pristine (100) surface of TiN, reaction [C4H9S]* + Si2Cl6 → Cl* + [C4H9S]Si(SiCl3)Cl2 at a full inhibitor layer of butanethiol (bound by BuSH → C4H9S* + ½ H2; 5.6 per nm²), 1.78 nm² supercell, gas pressure 10 Pa
functional: transition-state theory on r²SCAN+rVV10
remark: not checked against measurements; from a constrained structure, not a true saddle; the final products' energy is unknown; the reference layer relaxed to a lower form; the top may be a constrained point on the way into the layer; with estimated vibrations
log10(net TOF / s⁻¹) at 250 °C, without competing reactions: -32.0
log10(net TOF / s⁻¹) at 400 °C, without competing reactions: -25.2
log10(net TOF / s⁻¹) at 550 °C, without competing reactions: -20.8

amorphous HfO2 with 6.7 OH per nm², carrying the product of O-H* + RuCpEt(CO)2 → O-RuEt(CO)2* + CpH, reaction RuEt(CO)2* + H2 → RuH(CO)2* + C2H6, 1.19 nm² cell, gas at 10 Pa
functional: transition-state theory on ωB97M-V//r²SCAN+rVV10
remark: not checked against measurements; one patch of a glass that a learned potential made; the precursor's own reaction is doubtful
log10(net TOF / s⁻¹) at 150 °C, without competing reactions: -1.8
log10(net TOF / s⁻¹) at 250 °C, without competing reactions: -0.9
log10(net TOF / s⁻¹) at 350 °C, without competing reactions: -0.3
log10(net TOF / s⁻¹) at 450 °C, without competing reactions: 0.2

OH-terminated amorphous SiO2 (4.1 OH nm⁻²), reaction O-[C3H9Si]* + Co(iPr-amd)2 → O-Co(iPr-amd)* + [C3H9Si]iPr-amd (Co(iPr-amd)2 = bis(N,N'-diisopropylacetamidinato)cobalt) at a full inhibitor layer of (dimethylamino)trimethylsilane (bound by SiMe3(NMe2) + H* → SiC3H9* + C2H7N; 2.8 per nm²), 1.45 nm² supercell, gas pressure 10 Pa
functional: transition-state theory on r²SCAN+rVV10
remark: not checked against measurements; a higher saddle may lie on the way; from a constrained structure, not a true saddle; its electronic state is in doubt; one patch of a glass that a learned potential made; the slab has a lower form; with estimated vibrations
log10(net TOF / s⁻¹) at 150 °C, without competing reactions: -33.5
log10(net TOF / s⁻¹) at 250 °C, without competing reactions: -28.6
log10(net TOF / s⁻¹) at 350 °C, without competing reactions: -25.3